Calculated properties

| Crystal | Space group | Method | Result |
|---|---|---|---|
| C6H10N18O2 | P-1 | r²SCAN+rVV10 | electron density-of-states effective mass 8.0 m₀; electron effective density of states (Nc) at 300 K 5.6e+20 cm⁻³; gap to the next-higher conduction band 0.41 eV; effective mass of holes 26 m₀; DOS effective mass m*_DOS (holes) 18 m₀; effective density of states for holes at T = 300 K 1.9e+21 cm⁻³ |
| HgFe2Br8 | C2/m | r²SCAN+U+rVV10 | electron density-of-states effective mass 8.5 m₀; electron effective density of states (Nc) at 300 K 6.2e+20 cm⁻³; splitting between the lowest CB and the next like-spin CB 0.11 eV; effective mass of holes 3.4 m₀; DOS effective mass m*_DOS (holes) 3.0 m₀; effective density of states for holes at T = 300 K 1.3e+20 cm⁻³ |
| NaTbF4 | I41/amd | r2SCAN meta-GGA | electron density-of-states effective mass 0.55 m₀; electron effective density of states (Nc) at 300 K 1e+19 cm⁻³; gap to the next-higher conduction band 0.38 eV; effective mass of holes 3.1 m₀; DOS effective mass m*_DOS (holes) 3.1 m₀; effective density of states for holes at T = 300 K 1.4e+20 cm⁻³ |
| La2SiO5 | C2/c | r2SCAN meta-GGA | electron density-of-states effective mass 1.1 m₀; electron effective density of states (Nc) at 300 K 2.9e+19 cm⁻³; gap to the next-higher conduction band 0.04 eV; effective mass of holes 5.8 m₀; DOS effective mass m*_DOS (holes) 6.4 m₀; effective density of states for holes at T = 300 K 4.1e+20 cm⁻³ |
| RaLa2Cr2TiO9 | Cmmm | r²SCAN+U | electron density-of-states effective mass 10 m₀; electron effective density of states (Nc) at 300 K 8.4e+20 cm⁻³; splitting between the lowest CB and the next like-spin CB 0.14 eV; effective mass of holes 4.5 m₀; DOS effective mass m*_DOS (holes) 5.3 m₀; effective density of states for holes at T = 300 K 3.1e+20 cm⁻³ |
| RbTl2CdCl5 | Immm | r²SCAN+rVV10 | electron density-of-states effective mass 0.40 m₀; electron effective density of states (Nc) at 300 K 6.3e+18 cm⁻³; gap to the next-higher conduction band 0.74 eV; effective mass of holes 0.83 m₀; DOS effective mass m*_DOS (holes) 2.2 m₀; effective density of states for holes at T = 300 K 8.3e+19 cm⁻³ |
| LiP2 | P21/c | r2SCAN meta-GGA | electron density-of-states effective mass 0.93 m₀; electron effective density of states (Nc) at 300 K 2.3e+19 cm⁻³; gap to the next-higher conduction band 0.51 eV; effective mass of holes 0.91 m₀; DOS effective mass m*_DOS (holes) 1.7 m₀; effective density of states for holes at T = 300 K 5.5e+19 cm⁻³ |
| Cd2PaNpO8 | Cmmm | r2SCAN meta-GGA | electron density-of-states effective mass 27 m₀; electron effective density of states (Nc) at 300 K 3.4e+21 cm⁻³; gap to the next-higher conduction band 0.56 eV; effective mass of holes 2.0 m₀; DOS effective mass m*_DOS (holes) 6.1 m₀; effective density of states for holes at T = 300 K 3.7e+20 cm⁻³ |
| Fr3Pu2Cl8 | P-1 | r²SCAN+rVV10 | electron density-of-states effective mass 7.6 m₀; electron effective density of states (Nc) at 300 K 5.3e+20 cm⁻³; splitting between the lowest CB and the next like-spin CB 0.16 eV; separation between the spin-up and spin-down conduction band minima 1.07 eV; DOS effective mass m*_DOS (holes) 13 m₀; effective density of states for holes at T = 300 K 1.1e+21 cm⁻³ |
| SrGeS2 | C2/m | r²SCAN+rVV10 | electron density-of-states effective mass 0.40 m₀; electron effective density of states (Nc) at 300 K 6.3e+18 cm⁻³; gap to the next-higher conduction band 1.63 eV; effective mass of holes 0.22 m₀; DOS effective mass m*_DOS (holes) 0.51 m₀; effective density of states for holes at T = 300 K 9e+18 cm⁻³ |
| RbSbSe2 | P-1 | r²SCAN+rVV10 | electron density-of-states effective mass 2.2 m₀; electron effective density of states (Nc) at 300 K 8.3e+19 cm⁻³; gap to the next-higher conduction band 0.01 eV; effective mass of holes 3.0 m₀; DOS effective mass m*_DOS (holes) 6.5 m₀; effective density of states for holes at T = 300 K 4.2e+20 cm⁻³ |
| K2WBr4Cl2 | C2/m | r²SCAN+U+rVV10 | electron density-of-states effective mass 4.1 m₀; electron effective density of states (Nc) at 300 K 2.1e+20 cm⁻³; splitting between the lowest CB and the next like-spin CB 0.99 eV; effective mass of holes 2.7 m₀; DOS effective mass m*_DOS (holes) 2.5 m₀; effective density of states for holes at T = 300 K 9.7e+19 cm⁻³ |
| Ba3Ag3InTe6 | Cmc21 | r²SCAN+rVV10 | electron density-of-states effective mass 0.26 m₀; electron effective density of states (Nc) at 300 K 3.3e+18 cm⁻³; gap to the next-higher conduction band 0.21 eV; effective mass of holes 0.54 m₀; DOS effective mass m*_DOS (holes) 0.79 m₀; effective density of states for holes at T = 300 K 1.8e+19 cm⁻³ |
| Cs2KScAt6 | Fm-3m | r²SCAN+rVV10 | electron density-of-states effective mass 7.4 m₀; electron effective density of states (Nc) at 300 K 5e+20 cm⁻³; gap to the next-higher conduction band 0.00 eV; effective mass of holes 1.3 m₀; DOS effective mass m*_DOS (holes) 4.9 m₀; effective density of states for holes at T = 300 K 2.7e+20 cm⁻³ |
| Ba3Br5Cl | C2/c | r²SCAN+rVV10 | electron density-of-states effective mass 1.4 m₀; electron effective density of states (Nc) at 300 K 4.2e+19 cm⁻³; gap to the next-higher conduction band 0.00 eV; effective mass of holes 1.1 m₀; DOS effective mass m*_DOS (holes) 2.2 m₀; effective density of states for holes at T = 300 K 8.2e+19 cm⁻³ |
| AgScMo2O8 | P-3m1 | r2SCAN meta-GGA | electron density-of-states effective mass 6.5 m₀; electron effective density of states (Nc) at 300 K 4.2e+20 cm⁻³; gap to the next-higher conduction band 0.00 eV; effective mass of holes 36 m₀; DOS effective mass m*_DOS (holes) 36 m₀; effective density of states for holes at T = 300 K 5.5e+21 cm⁻³ |